DFT (r2SCAN) gives ordered Ba0.2Sr0.8O (space group P-3m1) an average volume per atom of 18 A^3/atom.